Relaxed structures from a DFT study of interstitial O near the interface of Al2SiO5 on GaN(0001)

They can include metastable forms and reference structures, such as a clean host or a free molecule. Learned potentials proposed many of the starting structures, and made any amorphous part.

A periodic cell (Al60Ga150H8N150O153Si30, charge -2), relaxed in HSE06:
551
Lattice="11.037 11.47 0 -11.92 11.47 0 0.5053 -0.5656 23.5528" pbc="T T T"
N 0.443 1.696 0.039
N -0.353 4.759 0.021
N -6.529 6.294 0.016
N 5.01 6.3 0.008
N -0.725 16.205 0.012
N -3.869 17.014 0.024
N -3.441 5.581 0.134
N -1.229 7.883 0.122
N -4.276 8.642 0.069
N 7.243 8.63 0.096
N -10.512 10.145 0.055
N 0.998 10.165 0.059
N -2.106 10.885 0.105
N 9.371 10.884 0.097
N -8.354 12.367 0.096
N 3.147 12.406 0.065
N 0.039 13.132 0.061
N 2.253 15.452 0.135
N -1.653 19.302 0.089
Ga -4.355 15.17 0.443
Ga 1.421 5.279 0.55
Ga 3.635 7.554 0.535
Ga -3.499 12.182 0.516
Ga 8.006 12.198 0.532
Ga -6.547 12.885 0.518
Ga 4.94 12.968 0.538
Ga -7.488 16.003 0.498
Ga -1.634 6.037 0.649
Ga -4.806 6.869 0.645
Ga 5.842 9.847 0.584
Ga -5.659 9.872 0.573
Ga -8.689 10.553 0.607
Ga 2.819 10.564 0.605
Ga -9.677 13.707 0.618
Ga -1.237 14.465 0.649
Ga 7.113 15.225 0.586
Ga 4.062 16.004 0.625
Ga -2.054 17.464 0.624
Ga -5.217 18.324 0.633
Ga 3.182 19.025 0.552
Ga -0.816 3.016 0.654
Ga 0.558 8.365 0.686
Ga -2.582 9.108 0.749
Ga -11.815 11.417 0.706
Ga -0.344 11.389 0.728
Ga 1.803 13.671 0.715
Ga 0.974 16.783 0.666
Ga 0.124 19.817 0.666
Ga -2.973 20.567 0.739
N -4.343 15.206 2.436
N -3.894 3.75 2.549
N 1.419 5.302 2.549
N 3.616 7.568 2.531
N 5.842 9.888 2.549
N -3.457 12.163 2.505
N 8.02 12.161 2.508
N -6.53 12.922 2.49
N 4.95 12.921 2.513
N -7.411 15.965 2.502
N -0.805 2.984 2.602
N -1.671 6.057 2.604
N -4.773 6.826 2.608
N 0.549 8.353 2.614
N -5.653 9.885 2.56
N -8.739 10.616 2.577
N 2.755 10.626 2.57
N -11.834 11.391 2.631
N -0.352 11.389 2.647
N -9.643 13.671 2.586
N 1.844 13.67 2.638
N -1.237 14.45 2.599
N 4.061 15.977 2.59
N 0.979 16.773 2.613
N -2.106 17.504 2.576
N -5.19 18.283 2.585
N 3.16 19.037 2.556
N 0.108 19.806 2.602
N -2.552 9.117 2.667
N -2.972 20.578 2.655
Ga 2.74 4.001 3.144
Ga 4.942 6.28 3.137
Ga -6.099 14.705 3.133
Ga 0.528 1.714 3.233
Ga -2.576 2.476 3.185
Ga -0.336 4.778 3.191
Ga -3.448 5.54 3.197
Ga -6.545 6.302 3.191
Ga 1.875 7.059 3.204
Ga -1.22 7.834 3.24
Ga -4.343 8.609 3.222
Ga 7.156 8.598 3.204
Ga -7.413 9.348 3.191
Ga 4.075 9.342 3.179
Ga -10.49 10.126 3.238
Ga 0.999 10.129 3.244
Ga -2.136 10.911 3.238
Ga 9.351 10.908 3.233
Ga -5.215 11.659 3.178
Ga 6.269 11.661 3.191
Ga -8.3 12.408 3.174
Ga 3.197 12.4 3.213
Ga -3.027 13.944 3.153
Ga 5.384 14.707 3.189
Ga 2.302 15.475 3.217
Ga -0.785 16.235 3.22
Ga -3.887 16.981 3.16
Ga -1.655 19.286 3.237
Ga 0.078 13.176 3.263
Ga 1.433 18.544 3.25
N -2.563 2.467 5.14
N 2.743 3.993 5.118
N -0.341 4.764 5.144
N 4.947 6.291 5.106
N 4.07 9.359 5.142
N -5.203 11.658 5.142
N 6.276 11.66 5.149
N -8.293 12.408 5.145
N -3.002 13.943 5.118
N -6.084 14.705 5.099
N 5.385 14.706 5.145
N -3.873 16.987 5.121
N 0.535 1.7 5.185
N -3.442 5.53 5.154
N -6.542 6.297 5.151
N 1.866 7.068 5.155
N -1.217 7.84 5.185
N -4.33 8.601 5.176
N 7.158 8.598 5.155
N -7.415 9.356 5.159
N -10.499 10.127 5.19
N 0.987 10.136 5.189
N -2.115 10.903 5.183
N 9.362 10.897 5.178
N 3.187 12.41 5.17
N 0.093 13.173 5.209
N 2.297 15.464 5.175
N -0.78 16.231 5.167
N 1.421 18.538 5.196
N -1.657 19.299 5.184
Ga 4.505 4.509 5.739
Ga 6.71 6.799 5.74
Ga 0.092 -0.078 5.828
Ga 2.309 2.219 5.788
Ga -0.793 2.982 5.77
Ga -3.885 3.74 5.774
Ga 1.432 5.273 5.756
Ga -1.664 6.041 5.761
Ga -4.778 6.807 5.774
Ga -7.842 7.577 5.808
Ga 3.64 7.568 5.766
Ga 0.557 8.348 5.804
Ga -2.56 9.111 5.794
Ga 8.923 9.105 5.795
Ga -5.657 9.875 5.796
Ga 5.83 9.869 5.783
Ga -8.729 10.631 5.814
Ga 2.754 10.626 5.818
Ga -0.349 11.387 5.837
Ga -3.442 12.172 5.793
Ga 8.041 12.166 5.802
Ga -6.533 12.932 5.764
Ga 4.947 12.931 5.793
Ga 1.865 13.685 5.825
Ga -1.244 14.451 5.791
Ga -4.327 15.207 5.756
Ga 4.064 15.987 5.787
Ga 0.985 16.747 5.804
Ga -2.109 17.506 5.772
Ga 0.109 19.82 5.83
N -0.787 2.973 7.717
N -3.882 3.731 7.726
N 4.5 4.506 7.692
N 1.431 5.275 7.699
N -1.654 6.043 7.702
N -4.782 6.8 7.722
N 6.718 6.801 7.69
N 3.644 7.569 7.712
N -2.552 9.107 7.744
N 8.931 9.101 7.749
N 5.832 9.876 7.733
N -3.424 12.168 7.745
N -6.532 12.936 7.717
N 4.938 12.938 7.74
N -1.23 14.449 7.745
N -4.314 15.203 7.708
N 4.059 15.985 7.74
N -2.089 17.51 7.716
N 0.085 -0.088 7.792
N 2.303 2.209 7.76
N -7.837 7.571 7.754
N 0.57 8.368 7.751
N -5.656 9.874 7.752
N -8.731 10.627 7.783
N 2.747 10.627 7.779
N -0.353 11.382 7.8
N 8.056 12.162 7.752
N 1.862 13.679 7.795
N 0.992 16.749 7.752
N 0.125 19.836 7.781
Ga -0.328 4.756 8.319
Ga -3.432 5.535 8.295
Ga 4.952 6.28 8.342
Ga 1.88 7.054 8.347
Ga -1.201 7.833 8.328
Ga 7.154 8.582 8.349
Ga -5.2 11.671 8.346
Ga 6.276 11.671 8.346
Ga -6.094 14.724 8.343
Ga -3.869 17 8.299
Ga 0.523 1.707 8.383
Ga -2.538 2.48 8.379
Ga 2.743 4.013 8.365
Ga -6.539 6.287 8.408
Ga -4.323 8.582 8.352
Ga -7.414 9.338 8.43
Ga 4.073 9.336 8.395
Ga -2.132 10.878 8.424
Ga 9.352 10.874 8.428
Ga -8.276 12.409 8.397
Ga 3.2 12.397 8.422
Ga 0.08 13.172 8.401
Ga -2.989 13.948 8.391
Ga 5.38 14.723 8.376
Ga 2.309 15.48 8.405
Ga -0.77 16.231 8.36
Ga 1.443 18.536 8.392
Ga -1.646 19.298 8.356
Ga 0.992 10.138 8.46
Ga -10.49 10.151 8.465
N -0.326 4.741 10.249
N -3.412 5.544 10.215
N -3.84 17.004 10.222
N 0.508 1.701 10.344
N -2.521 2.495 10.341
N 2.718 4.017 10.327
N 4.958 6.26 10.278
N 1.879 7.045 10.269
N -1.162 7.824 10.253
N -4.325 8.561 10.287
N 7.144 8.571 10.29
N 4.081 9.318 10.338
N -5.191 11.688 10.275
N 6.275 11.705 10.266
N -6.091 14.744 10.283
N 5.375 14.741 10.326
N -0.749 16.222 10.31
N 1.451 18.534 10.323
N -1.607 19.284 10.291
N -6.546 6.263 10.366
N -7.411 9.309 10.387
N -2.164 10.867 10.401
N 9.317 10.864 10.413
N -8.261 12.41 10.367
N 3.204 12.391 10.395
N 0.067 13.165 10.366
N -2.97 13.958 10.36
N 2.299 15.479 10.375
N -10.496 10.189 10.472
N 0.986 10.171 10.47
Ga -1.635 6.047 10.784
Ga -2.09 17.51 10.841
Ga 2.288 2.218 10.874
Ga -3.872 3.796 10.859
Ga 1.385 5.298 10.949
Ga -4.757 6.775 10.878
Ga 6.72 6.77 10.859
Ga 0.585 8.317 10.921
Ga -5.625 9.873 10.883
Ga 5.847 9.889 10.894
Ga -6.481 12.951 10.918
Ga 1.849 13.677 10.902
Ga -4.326 15.263 10.886
Ga 0.141 19.812 10.939
Ga -0.763 3.018 10.994
Ga 4.492 4.526 10.98
Ga 3.643 7.524 10.986
Ga -2.553 9.014 10.975
Ga 8.912 9.017 10.99
Ga -0.424 11.402 11.039
Ga -3.472 12.183 10.996
Ga 8.001 12.193 10.962
Ga 4.973 12.94 10.955
Ga -1.214 14.477 10.993
Ga 0.991 16.782 10.96
Ga 0.019 -0.043 11.051
Ga -7.845 7.529 11.115
Ga -8.664 10.621 11.097
Ga 2.819 10.584 11.103
Ga 4.057 15.981 11.062
H -2.377 8.679 12.457
H -2.892 20.092 12.467
O -1.685 5.741 12.595
O -5.401 10.216 12.609
O 6.017 10.396 12.597
O -5.056 17.851 12.632
O 2.268 2.038 12.736
O -3.892 3.828 12.716
O -4.641 6.376 12.658
O 3.594 7.077 12.726
O 0.998 8.199 12.719
O -4.305 15.267 12.74
O -2.12 17.137 12.676
O 0.537 19.737 12.738
O 4.218 4.132 12.788
O 1.02 5.49 12.805
O 7.919 12.559 12.835
O -6.363 13.248 12.78
O 5.038 13.3 12.819
O 1.795 13.548 12.763
O -0.36 0.388 12.909
O -0.342 3.157 12.882
O 3.306 10.411 12.867
O -8.202 10.569 12.874
O -0.815 11.819 12.899
O -3.545 12.503 12.894
O -0.789 14.625 12.903
O 3.701 15.62 12.935
O 0.743 16.952 12.853
O 3.121 18.549 12.892
Al -3.227 5.432 13.437
Al 6.696 13.734 13.448
Al 0.181 13.224 13.536
Al -7.978 13.728 13.465
Al -4.752 13.718 13.519
Al -0.779 16.316 13.483
Al -3.709 16.896 13.512
Al 0.648 1.797 13.572
Al -0.497 4.823 13.592
Al 2.199 6.594 13.61
Al 3.432 13.692 13.612
Al 9.09 11.631 13.848
Al 1.731 18.114 13.811
Al -2.38 11.54 13.88
O -3.263 9.952 14.033
O 8.158 10.073 13.966
Si -4.95 9.963 14.092
Si 6.474 10.078 14.073
Al 6.343 7.031 14.225
Si 0.644 8.768 14.185
Si 0.139 20.331 14.184
Al -5.108 6.967 14.279
Si 4.259 4.765 14.361
O 1.353 10.198 14.45
Si -8.593 10.848 14.393
Si 2.898 10.768 14.367
O 5.947 8.644 14.545
O -0.888 8.755 14.507
O -10.122 10.24 14.505
Si 3.822 16.198 14.477
O -1.408 20.359 14.452
O -2.23 4.473 14.6
O -3.33 6.941 14.584
O 3.05 12.33 14.628
O -3.795 18.493 14.567
O -5.505 8.566 14.653
O -8.309 12.428 14.676
O 2.87 5.43 14.756
O 5.545 5.605 14.77
Al 8.849 8.607 14.803
O 5.125 17.009 14.848
Al -2.541 8.495 14.896
O -7.629 14.681 14.93
O -3.066 15.988 14.881
O 1.431 7.544 15.012
O -5.34 11.092 15.137
O 6.719 13.937 15.125
O 3.621 14.689 15.149
O 2.511 16.972 15.132
O 0.756 19.039 15.055
O 0.882 1.753 15.237
O 6.087 11.166 15.179
O 0.357 13.093 15.21
O -4.698 13.949 15.21
O -0.666 16.782 15.229
O 9.256 12.153 15.439
O -0.182 5.329 15.45
O -2.119 12.014 15.487
O 3.593 10.246 15.823
O -7.892 10.259 15.788
Si -2.05 16.246 16.036
Si -1.695 4.815 16.081
Al -7.912 13.56 16.32
Al 0.81 6.505 16.354
O 8.545 9.138 16.38
Al -0.338 18.289 16.403
O -2.747 9.092 16.472
Al 0.616 12.108 16.546
Al -6.215 10.898 16.625
Al 5.177 11.046 16.644
Si 6.242 13.87 16.616
Si -5.099 13.822 16.728
Al 1.209 1.25 16.832
O -6.373 12.767 16.794
O 4.861 12.96 16.829
Al 3.136 13.842 16.769
O -1.522 3.426 16.885
O 0.817 10.39 16.908
O -1.706 14.901 16.854
O -2.282 5.983 16.961
Al 8.936 12.413 17.046
O 1.356 14.925 16.993
Al 2.3 16.511 17.02
O -2.131 17.603 16.973
O -10.695 10.858 17.06
Al -2.398 12.393 17.084
O -8.989 12.475 17.201
O -0.737 19.777 17.223
O 4.028 3.573 17.335
O 0.01 7.752 17.318
Al -8.808 10.676 17.346
O 2.233 12.35 17.275
O 6.178 15.298 17.307
Al 2.692 10.521 17.389
O 0.95 17.651 17.445
O 1.305 2.964 17.631
O 1.817 5.749 17.597
O -3.965 12.993 17.62
O 7.309 12.98 17.576
O -4.978 6.75 17.747
O -4.947 9.937 17.696
Al -0.197 14.588 17.691
O -5.387 15.057 17.689
O 6.883 6.746 17.793
Si 8.097 9.519 17.823
O 6.509 10.01 17.758
O 3.562 15.346 17.754
O 3.33 18.066 17.786
O 4.165 6.708 17.855
Si 0.52 9.121 17.925
Si -3.359 9.509 17.851
O -0.639 12.666 17.866
Si -0.062 21.008 17.933
O -0.523 1.28 18.033
Al -0.337 3.092 18.09
Al 2.547 4.125 18.063
O -9.494 9.076 18.145
O -7.25 10.671 18.143
O 2.166 8.873 18.151
O 4.233 10.754 18.22
O 8.841 10.986 18.247
Al -3.282 6.611 18.256
O -2.518 10.964 18.292
Al -3.356 18.125 18.29
Al 2.624 7.126 18.515
Al 1.858 18.819 18.49
Si -6.297 6.886 18.62
Al 5.092 15.543 18.637
Si 5.543 6.878 18.653
O 8.547 8.36 18.847
Al -6.767 15.365 18.815
O -3.14 8.291 18.87
O -0.22 9.853 19.133
Al -6.051 10.046 19.244
O -0.553 15.362 19.211
O -0.757 21.564 19.248
O -0.451 4.279 19.335
Al 5.48 10.061 19.255
Al -1.074 11.326 19.287
Al 10.172 11.468 19.347
O -6.589 8.294 19.388
Al 7.027 13.193 19.426
O -2.934 16.748 19.361
O -2.964 5.369 19.497
O 5.217 8.297 19.479
Al -4.398 13.096 19.499
O -2.455 2.64 19.578
O 3.415 3.821 19.596
O 4.85 17.026 19.623
O 5.609 5.534 19.652
O -5.009 11.456 19.712
O -2.858 14.012 19.667
O 5.682 14.261 19.694
Si -2.086 15.471 19.744
Si -1.977 4.214 19.893
O 6.661 11.509 19.957
O 1.988 6.934 20.08
O -5.689 14.195 20.098
O 1.581 18.449 20.112
O -1.099 12.249 20.839
O -0.915 0.863 20.941
O -6.05 10.071 21.147
O 5.299 10.095 21.148
O 1.241 2.647 21.214
Al 3.063 3.312 21.334
O -3.419 9.93 21.302
O -10.31 11.087 21.309
O 1.342 11.079 21.262
O -3.951 12.589 21.345
O -2.143 7.408 21.366
O -5.139 7.498 21.383
O 2.92 9.03 21.371
O -8.559 9.108 21.384
O 7.973 9.819 21.361
Si -4.631 11.003 21.411
O -7.739 13.306 21.443
O 7.124 13.354 21.408
O 1.015 14.04 21.358
O -1.726 15.165 21.364
O 1.894 16.214 21.355
O -2.562 18.772 21.355
O -1.55 3.85 21.469
Al 5.457 5.828 21.534
O 0.124 6.055 21.51
O 3.964 6.737 21.514
O 6.351 7.372 21.482
Al -6.859 8.505 21.546
Al 4.619 8.45 21.515
O 0.216 8.674 21.525
Si 6.728 10.818 21.516
Al -2.393 13.41 21.491
O 4.132 14.005 21.489
O -0.243 17.44 21.477
Si 1.998 17.843 21.537
O 3.604 18.193 21.55
O -0.206 20.072 21.492
Al -2.129 2.126 21.585
O 4.906 4.161 21.641
Al 0.343 4.269 21.643
O 2.115 4.802 21.559
Al -5.824 5.886 21.553
Si 2.334 6.404 21.557
Si -6.379 14.145 21.608
Si 5.744 14.369 21.579
Al 0.035 15.678 21.634
O 6.184 15.912 21.552
Al 0.79 1.053 21.731
Al -3.604 8.235 21.706
Al 7.891 8.11 21.754
Si -9.99 9.606 21.829
Si 1.527 9.589 21.838
Al 0.463 12.445 21.753
Al 2.614 14.693 21.848
Si -0.67 7.37 21.916
Si -1.066 18.758 21.882
H -1.615 10.237 22.641
H 9.877 10.248 22.633
H -7.884 11.883 22.627
H 3.616 11.855 22.599
H -3.284 16.536 22.564
H -2.954 5.017 22.67
N -4.744 11.08 23.341
N 6.733 11.13 23.294
N -5.647 14.077 23.253
N 2.288 6.585 23.42
N -2.438 13.378 23.424
N 1.85 18.002 23.393
N -2.055 1.932 23.476
N 3.18 3.394 23.547
N -6.876 8.743 23.528
N 4.631 8.754 23.507
N 5.853 14.166 23.476
